Simulation summary

Y2Sc3N5 (C2/m, monoclinic), O dopant on a N site (next to 3 Sc and 3 Y), 1 of 15 replaced | GGA-PBE (remark: doubtful: it includes the strain energy of another functional's geometry) | energy of substitution: -3.33 eV
trigonal tellurium, I substitutional, 1 of 27 replaced | SevenNet-0 (machine-learned potential) (remark: doubtful: it includes the strain energy of another functional's geometry) | energy of substitution: -0.08 eV
Ta2Si (I4/mcm), Ni substituting for Si, 1 in 8 | PET-OMat-S (machine-learned potential) | energy of substitution: 0.76 eV
delafossite copper indium oxide (R-3m, rhombohedral), Cd dopant on an In site, 1 of 7 replaced | GGA-PBEsol | energy of substitution: 1.76 eV